Simulation summary

| Crystal | Case | Theory | Remark | Result |
|---|---|---|---|---|
| InGaZnO₄ (amorphous, quench rate = 3 K/ps) | O atom (bonded to 2 In and 1 Ga; to 2 In, 1 Ga and 1 Zn without the defect; 3.49 Å from the defect) at interstitial H (charge -1; as a hydroxyl; nearest metals Ga at 2.6 Å, Ga at 2.6 Å, Zn at 3.1 Å, Zn at 3.1 Å and Zn at 3.2 Å) | HSE06 on r2SCAN geometries | such values missed their lab check; a learned potential made the glass; metals trap two of the electrons, and in HSE06 such forms are almost never as stable as charge +1; includes a lasting rearrangement of the glass | C_Q(¹⁷O) 2.56 MHz |
| HF-modified hydroxylated α-cristobalite SiO₂(101), starting from 4.9 single silanols per nm² and adsorbing 0.6 HF per nm² | surface unit cell of 1.63 nm² | r2SCAN+rVV10 | - | initial mean Bader charge on lifted surface O with 1 bonds to added H -1.46 e; post-modification mean Bader charge, lifted surface O bonded to 1 added H -1.19 e |